Calculated properties

[MP2 (PySCF)] pathway for In(CH3) insertion into the H3Sn-SnH3 bond: barrier to insertion = 67.42 kJ/mol, net energy change from reactants to products = -74.63 kJ/mol, singlet-to-triplet excitation energy of the inserting species = 200.55 kJ/mol
[PET-MAD (a learned potential)] Σ27(115) grain boundary in Ir with its tight atom taken out: segregation energy per defect = -0.722 eV, GB energy = 1.85 J m⁻², GB excess volume = 0.396 Å
[r2SCAN (VASP, relaxed)] P for Si in plane 3 (site 2, with 2 Ge and 2 Si as neighbours) at a contact of amorphous Ti0.50(Si,Ge)0.50 on Si0.5Ge0.5, sample 9: segregation energy with respect to a bulk site = -0.161 eV, Φ_Bn shift = -0.405 eV, change in volume relative to the undoped structure = 4.84 Å^3
[PET-MAD (a learned potential)] N hopping along Si³⁺-CH2(for O)-Si³⁺ at a rough Si(001)/SiO2 interface (across 21: Si-O-Si 146°) at +5.0% strain: formation energy referenced to the atom in crystalline Si = -0.0851 eV, migration barrier height ΔE_m = 0.969 eV
[PET-MAD (a learned potential, unrelaxed)] B_Si defect with 1 Ti and 4 Si in its coordination shell at site 5 in plane 1 of the Si/a-Ti0.50Si0.50 junction (wide sample 6): segregation energy with respect to a bulk site = -0.199 eV
[PET-MAD (a learned potential)] P hop along Si3+–O–Si4+ bridge no. 2 (bridging angle 125°) in Si(001)–SiO2 interface model B at strain ε = -1.2%: formation energy referenced to the atom in crystalline Si = 4.47 eV, energy change ΔE of the diffusion jump = 0.0229 eV
[PET-MAD (a learned potential)] oxygen on a monolayer of Tc on Mo(110) at +6% strain: adsorption energy ΔE_O at θ = 1/4 ML = -4.47 eV, differential O chemisorption energy (1/4 → 1/2 ML) = -4.04 eV, adsorption energy E_ads of the O added between 1/2 and 1 ML = -3.72 eV, ν_⊥(O) at 1/4 ML = 332 cm^-1
[PET-MAD (a learned potential)] Si hopping along Si²⁺-O-Si⁴⁺ at a Si(001)/SiO2 interface, model B (across 20: Si-O-Si 149°) at +1.4% strain: energy change ΔE of the diffusion jump = 0.925 eV, migration barrier height ΔE_m = 1.08 eV
[kinetic Monte Carlo on the mean of r2SCAN and BEEF-vdW] O/Ru(0001) (4 L O2 at 200 K): O adatom coverage = 0.59 ML
[r2SCAN] Co Σ5(310) GB (form II): GB energy = 1.70 J m⁻², GB excess volume = 0.0483 Å, RA product = 0.536 fΩ m²
[PET-MAD (a learned potential, unrelaxed)] Al_Si at the a-Mo0.33Si0.67/Si contact (plane 3, site 1, 4 Si neighbours, sample 1): segregation energy with respect to a bulk site = 0.139 eV
[LDA (SIESTA, on a learned potential's structure, single-ζ)] Σ9(221) grain boundary in Ir with Si at interstitial site 1: RA product = 0.6804 fΩ m²
[r2SCAN (our DFT code, on VASP's structure)] Sn_i in the a-Ti0.50Si0.50 layer of a contact to Si (site 1, coordination 4 Ti + 5 Si, sample 23): segregation energy with respect to a bulk site = -0.289 eV, Φ_Bn shift = -0.245 eV
[B3LYP-D4 (PySCF)] loss of CO2 from F2(HO)Si–OCOF: reaction barrier height ΔE‡ = 0.843 eV, reaction energy ΔE = -1.017 eV
[r2SCAN (our DFT code, relaxing)] (10-15) grain boundary in Ru with C in hole 2 and S for its roomy atom and S for its tight atom: segregation energy per defect = -1.81 eV, GB excess volume = 1.07 Å, RA product = 0.9945 fΩ m²
[a tunnelling model on r2SCAN (VASP, unrelaxed)] As in a void of the film (site 3, with 2 Ti and 6 Si as neighbours) at a contact of amorphous Ti0.50Si0.50 on Si, sample 6: log10 of the specific contact resistivity in Ω·cm² = -9.33
[PET-MAD (a learned potential, unrelaxed)] C at void site 3 (no neighbors) in the film of an a-Ti0.33Si0.67/Si contact (sample 4): segregation energy with respect to a bulk site = 1.22 eV
[PET-MAD (a learned potential)] Σ9(114) grain boundary in Cu with S in hole 3 and its roomy atom taken out and its tight atom taken out: segregation energy per defect = -0.76 eV, GB excess volume = 0.827 Å
[PET-MAD (a learned potential)] germanium migrating along the O-Si(IV)-O linkage in glassy SiO2 at a strain of +1.5% (model E, around site 32, Si-O-Si angles of 120° and 133°): energy change ΔE of the diffusion jump = 0.383 eV, migration barrier height ΔE_m = 1.08 eV
[LDA (SIESTA, on a learned potential's structure, single-ζ)] Ir Σ11(113) GB with P substituted at its most open site: RA product = 1.166 fΩ m²
[PET-MAD (a learned potential)] Cu Σ5(210) GB with two C interstitials (sites 1 and 2) in a 2× supercell: segregation energy per defect = -1.18 eV, GB excess volume = 0.828 Å
[a tunnelling model on HSE06 with spin–orbit coupling] As_Ge at the a-Ti0.50Ge0.50/Ge contact (plane 3, site 1, 4 Ge neighbours, sample 2): log10 of the specific contact resistivity in Ω·cm² = -9.42
[r2SCAN] a Σ5(310) grain boundary in Co with S in hole 1 and B in hole 3: segregation energy per defect = -1.86 eV, GB energy = -1.70 J m⁻², GB excess volume = 0.817 Å
[PET-MAD (a learned potential)] Σ17(530) grain boundary in Cu with C in hole 2 and C in hole 3 and S for its tight atom: segregation energy per defect = -0.423 eV, GB energy = 0.361 J m⁻², GB excess volume = 1.07 Å
[PET-MAD (a learned potential)] vacancy-containing Cu Σ9(114) GB (host atom missing from the site with large free volume): segregation energy per defect = 0.0501 eV, GB energy = 1.42 J m⁻², GB excess volume = 0.706 Å
[LDA (SIESTA, on a learned potential's structure, single-ζ)] Σ13(134) boundary of Mo with S segregated to both interstitial position 1 and the compact substitutional site: RA product = 1.280 fΩ m²
[kinetic Monte Carlo on PET-MAD (a learned potential)] O* on Pt_ML/Ru(0001) after O2 exposure (30 L, T = 200 K): O adatom coverage = 0.47 ML
[PET-MAD (a learned potential)] Be hopping along Si¹⁺-O-Si⁴⁺ at a Si(110)/SiO2 interface, model C (across 10: Si-O-Si 135°) at +3.0% strain: formation energy referenced to the atom in crystalline Si = -0.359 eV, migration barrier height ΔE_m = 1.21 eV
[a tunnelling model on r2SCAN (VASP, relaxed)] B_Si at the a-Ni0.50Si0.50/Si contact (plane 2, site 1, 4 Si neighbours, sample 1): log10 of the specific contact resistivity in Ω·cm² = -9.21
[PET-MAD (a learned potential)] (11-21) grain boundary in ruthenium with oxygen occupying interstice 1 and replacing the host atoms at the spacious and compressed sites: segregation energy per defect = -0.941 eV, GB energy = -1.47 J m⁻², GB excess volume = 1.37 Å
[r2SCAN (VASP, relaxed)] selenium dopant replacing silicon at film site 10, next to 7 Ti and 2 Si atoms, in sample 21 of an amorphous Ti0.50Si0.50 contact to silicon: segregation energy with respect to a bulk site = -1.42 eV, Φ_Bn shift = 0.0244 eV, change in volume relative to the undoped structure = 6.42 Å^3
[PET-MAD (a learned potential)] Zn hopping along Si⁴⁺-O-Si⁴⁺ in amorphous SiO2, model B (across 33: Si-O-Si 140°) at +10.0% strain: energy change ΔE of the diffusion jump = -0.0331 eV, migration barrier height ΔE_m = 2.99 eV